1. C4H5NO3 [P212121], at 3 GPa: GW (G0W0@r2SCAN) calculated minimum vertical band gap 7.152 eV
2. Al4GaIr5 [#123]: HSE06 minimum optical phonon frequency ω_min at the Γ point (imaginary modes negative) 59.84 cm-1
3. HgZnMg2Se4 [#8], uniaxial strain ∥ [100]: -2%: MACE-MPA-0 (machine-learned potential) E_strain 2.128 meV atom⁻¹, applied uniaxial stress (σ > 0 for tension) -1.243 GPa
4. BiOF [R-3m]: GAM calculated energy band gap 3.13 eV [expt.: BiOF (P4/nmm): band gap 3.4 eV]
5. VMoSiC3 [P3m1]: SCAN magnetization M 0.08 μB/atom
6. PtCaGe2 [#166], at the lattice parameters of BaPtGe2: HSE06 calculated energy band gap 0.00 eV
7. C6H18F2N2Pd [#12]: HSE06 calculated energy band gap 4.35 eV
8. HgPtF6 [#148], uniaxial strain ∥ [0001]: +1.6%: PBEsol calculated energy band gap 1.74 eV
9. Au2In4Sn [I4mm]: r2SCAN V/N 23.3 Å³/atom
10. CuAg [#123], under uniaxial strain of -2.25% in the [110] direction, other dimensions fixed: WC density of states N(E) averaged over approximately EF ± 0.2 eV 0.284 states/eV per atom, mean carrier speed at the Fermi energy 10.03 10⁵ m/s
11. C14H4Te12 [#4]: mTASK electron effective mass m* 2.86 mₑ
12. RuCrV6 [#65], under 5 GPa: r2SCAN density of states N(E) averaged over approximately EF ± 0.2 eV 1.055 states/eV per atom
13. CoRu3Hf4 [#47], (001) plane strained biaxially by -0.5%: LDA density of states N(E) averaged over approximately EF ± 0.2 eV 0.599 states/eV per atom, largest on-site spin moment 0.000 Bohr magnetons
14. ZnNa4As2 [#166]: r2SCAN hole conductivity effective mass (directional harmonic mean) 0.761 mₑ
15. Na2TiFCl4 [P4/mmm]: SevenNet-l3i5 (machine-learned potential) formation energy -1.99 eV per atom
16. Ir2SrSiGe [#107]: MACE-MPA-0 (machine-learned potential) V/N 19.0 Å³/atom
17. Cu4W [#87]: PBEsol formation energy 0.37 eV per atom
18. Ti2PbBaO6 [#25]: vdW-DF-cx calculated minimum vertical band gap 2.221 eV
19. Be4CsAs3 [#123], uniaxial strain ∥ [001]: -1.5%: GLLB-SC calculated minimum vertical band gap 1.445 eV
20. ZnHfO3 [R3c]: SevenNet-0 (machine-learned potential) bulk elastic modulus 182 GPa
21. PbHf3O [#63]: SevenNet-0 (machine-learned potential) bulk elastic modulus 137 GPa
22. PdV4 [#69]: PBEsol calculated energy band gap 0.00 eV
23. ZrS2, sheet: r2SCAN calculated energy band gap 1.58 eV
24. ZnSbP [#160]: PBEsol bulk elastic modulus 74 GPa